Calculated properties

Within HSE06+D3, orthorhombic dicalcium silicide is found to have a calculated band-gap energy of 0.53 eV. Measurements on it find a band gap of 0.9 eV (298 K, from conductivity slope or optical absorption edge, not stated which).
LiNiSn2 [Fm-3m] was studied in DFT (r2SCAN), where its degree of current spin polarization (negative when minority-spin dominated) equals 0.00 %, its smallest principal plasma frequency equals 6.17 eV, its maximum plasma frequency over all directions equals 6.17 eV, its ρ0λ equals 10.0 10⁻¹⁶ Ω m², its minimum ρλ over the transport axes equals 10.0 10⁻¹⁶ Ω m² and its resistivity × electron MFP, worst axis equals 10.0 10⁻¹⁶ Ω m².